Computed values

| compound | symmetry | case | functional | result |
|---|---|---|---|---|
| orthorhombic LaFe₂C₂(010) surface | Fddd | 8.5 Å thick film | DFT (r2SCAN) | mean distance to the nearest neighbour 2.032 Å; distance between the film's outermost nuclei 7.184 Å; shortest distance between two atoms 1.840 Å |
| monoclinic Y₃Cu₂Zn₄(001) surface | C2/m | 7.6 Å thick film | DFT (r2SCAN) | mean distance to the nearest neighbour 2.641 Å; distance between the film's outermost nuclei 5.765 Å; shortest distance between two atoms 2.463 Å |
| trigonal Li₂NbF₆(101̄0) surface | P3̄1m | 12.8 Å thick film | DFT (r2SCAN) | mean distance to the nearest neighbour 1.949 Å; distance between the film's outermost nuclei 11.25 Å; shortest distance between two atoms 1.852 Å |
| Ag2S3 | Fdd2 | (010) surface, 12.3 Å film | DFT (r2SCAN) | mean distance to the nearest neighbour 2.229 Å; distance between the film's outermost nuclei 10.35 Å; shortest distance between two atoms 2.070 Å |
| Y3Sc2 | R-3m | (11-20) surface, 5.1 Å film | DFT (r2SCAN) | mean distance to the nearest neighbour 3.221 Å; distance between the film's outermost nuclei 3.402 Å; shortest distance between two atoms 2.953 Å |
| low-cristobalite BeF₂(001) surface | - | 5.0 Å thick film | hybrid DFT (HSE06) | mean distance to the nearest neighbour 1.463 Å; distance between the film's outermost nuclei 4.002 Å; shortest distance between two atoms 1.401 Å |
| Sr2Ag2NiO2Se2 | I4/mmm | (100) surface, 4.0 Å film | DFT (r2SCAN) | mean distance to the nearest neighbour 2.313 Å; distance between the film's outermost nuclei 8.033 Å; shortest distance between two atoms 1.952 Å |
| monoclinic Sc₆PtSe₅(010) surface | C2/m | 11.5 Å thick film | DFT (r2SCAN) | mean distance to the nearest neighbour 2.625 Å; distance between the film's outermost nuclei 9.956 Å; shortest distance between two atoms 2.488 Å |
| monoclinic TiTa₂Te₄(110) surface | C2/m | 6.9 Å thick film | DFT (PBEsol) | mean distance to the nearest neighbour 2.682 Å; distance between the film's outermost nuclei 6.155 Å; shortest distance between two atoms 2.627 Å |
| trigonal PdAs₂O₆(112̄0) surface | P3̄1m | 4.9 Å thick film | DFT (r2SCAN) | mean distance to the nearest neighbour 1.777 Å; distance between the film's outermost nuclei 4.646 Å; shortest distance between two atoms 1.690 Å |
| ZrTiCoPd | - | (110) film, about 8 Å thick (on the ordered crystal's own axes), with Ni for the outermost Co | DFT (PBEsol) | mean distance to the nearest neighbour 2.517 Å; height between the outermost atoms 6.461 Å; distance from a replaced site to the nearest atom of the rest of the film 2.367 Å |
| Ti₂TaMo₃ | - | slab model of the (110) surface, roughly 9 Å in thickness, outermost Ti sites occupied by Zr | DFT (PBEsol) | mean distance to the nearest neighbour 2.646 Å; height between the outermost atoms 7.090 Å; distance from a replaced site to the nearest atom of the rest of the film 2.777 Å |